{"compound": "Y substituted at the Mo position in non-crystalline MoN", "system": "averaged over sites", "method": "r²SCAN", "remark": "not checked against measurements; a learned potential made the glass; other atoms move most in some hops; some hops don't start from their lowest state; the glass settled further at some sites; sites were chosen for an easy hop of the host's atom", "E_m (hop into adjacent Mo vacancy) [eV]": 0.61}